crystal & symmetry & functional & result \\
\hline
orthorhombic MnCaBaS3 & Pnma & DFT-r2SCAN & bulk modulus B0 50 GPa \\
rhombohedral InSb2Se & R3m & r2SCAN+rVV10 & real part of the relative permittivity at 633 nm 14; absorptive part ε2 of the complex permittivity for 633 nm light 22 \\
hexagonal In3Rh2NiY3 & P-62m & DFT-r2SCAN & main component Vzz of the EFG tensor at Rh 11.7 ×10²¹ V/m²; Rh quadrupolar asymmetry parameter ηQ 0.00; main component Vzz of the EFG tensor at In 1.59 ×10²¹ V/m²; In quadrupolar asymmetry parameter ηQ 0.67; absolute value of the nuclear quadrupole coupling constant of indium 29.7 MHz; highest-frequency In NQR line 4.77 MHz \\
orthorhombic In2LaSr & Pmmm & DFT-r2SCAN & number of 5p electrons per indium atom in filled states 2.3; In 5p-band center vs. EF (occupied states) -1.31 eV \\
monoclinic CuMn5P4O16 & P21 & r2SCAN+U & bulk modulus B0 73 GPa \\
tetragonal Ta2La3As2N4 & I4/mmm & DFT-r2SCAN & main component Vzz of the EFG tensor at Ta 52.6 ×10²¹ V/m²; Ta quadrupolar asymmetry parameter ηQ 0.00; absolute value of the nuclear quadrupole coupling constant of tantalum 4032 MHz; highest-frequency Ta NQR line 864 MHz; main component Vzz of the EFG tensor at As 2.84 ×10²¹ V/m²; As quadrupolar asymmetry parameter ηQ 0.00 \\
monoclinic NbAcNaN3 & C2/c & r2SCAN shifted to the HSE06 gap & refractive index in the long-wavelength limit 2.67; ion-clamped dielectric constant 7.15; optical constant n at 589 nm 2.99; optical anisotropy Δn in the long-wavelength limit 0.298; optical birefringence at 589 nm 0.480; direct-transition absorption onset at α = 1 × 10⁴ cm⁻¹ 2.29 eV \\
Ba5ZnAl5 & P-6m2 & DFT-r2SCAN & heat of formation -0.26 eV atom⁻¹ \\
triclinic Pd2Ni13 & P-1 & DFT-HSE06 & calculated band gap Eg 0.00 eV \\
orthorhombic Mn8Ge2B3 & Pmmn & DFT-r2SCAN & bulk modulus B0 124 GPa \\
hexagonal Sc3BiN2 & P63/mmc & DFT-r2SCAN & unscreened Drude plasma energy 4.81 eV; smallest eigenvalue of the unscreened plasma frequency tensor 2.60 eV; lowest plasmon energy ħω_pl 6.46 eV; negative of the ratio of the real to the imaginary part of the permittivity at 633 nm 0.44; solar absorptivity of the opaque material 41 %; visible transmittance T_vis at a film thickness of 10 nm 43 % \\
monoclinic SnBaO2 & P21/c & r2SCAN shifted to the HSE06 gap & calculated absorption onset relative to the band gap 0.05 eV; direct-transition absorption onset at α = 10 × 10⁴ cm⁻¹ 3.03 eV; absorption coefficient at 589 nm from direct transitions 0.00 per μm; theoretical maximum power conversion efficiency of a 0.5 μm thick solar cell from direct absorption 16.5 % \\